AgZn2 [Cm] | DFT (r2SCAN) | calculated band gap Eg 0.00 eV